ordered Mg0.5Cd0.5MoN2 [P-3m1] | GGA-PBEsol | computed band gap 0.0 eV
InPdPtSc [F-43m], biaxial ε∥ = -2.4%, (111) plane | HSE | V/N 17 Å^3/atom
CuAg2KO2 [I4/mmm] | SevenNet-l3i5 (machine-learned potential) (remark: doubtful: the cell is unstable against strain in DFT) | c11 77.19 GPa | c12 69.72 GPa | c13 37.44 GPa | c33 74.37 GPa | c44 -12.08 GPa
Zr4C2SbP [P-6m2] | r²SCAN+rVV10 | formation energy from the elements -1.1 eV atom⁻¹
Zn3Be2Se4Te [R3m], biaxial ε∥ = -1%, (11-20) plane | HSE | a 3.923 Å | unit-cell parameter c 47.98 Å | calculated density 5.081 g cm⁻³ | average nearest-neighbour interatomic distance 2.364 Å | shortest Be–X distance (X in the first shell) 2.203 Å | first-shell Be bond distance (max.) 2.423 Å
AuNa3C4N4 [R3c] | r²SCAN (remark: without LO-TO splitting) | highest Γ-point phonon frequency 2155 cm-1
Ba2Al2O5 [C2/m] | r²SCAN | V/N 14 Å^3/atom
LaSrO4 [Cm], biaxial ε∥ = +2.25%, (100) plane | r²SCAN | lowest Γ-point phonon frequency excluding acoustic modes (imaginary reported as negative) 97.12 cm-1